* Al1 Co1, (100) surface slab, thickness t ≈ 8 Å (ordered-cell indices), Si substitution at the outermost Al sites: DFT-LDA density of states within about 0.2 eV of the Fermi level 1.096 states/eV per atom, spin polarisation near the Fermi level -33.98 %, largest spin moment on one atom 0.926 μB